DFT results

A surface Ti atom (bonded to 5 N, and to N of the adsorbate; 0.1 Å below the adsorbate-free surface's top heavy atom) beside intact adsorbed MeNH2 on bare TiN(100) surface (surface coverage 0.86 nm⁻²) was studied in PBEsol ΔSCF on r2SCAN+rVV10 geometries (remark: its lab check passed, but had no case like this), where its ΔBE(Ti 2p3/2) vs. the substrate peak equals 0.11 eV.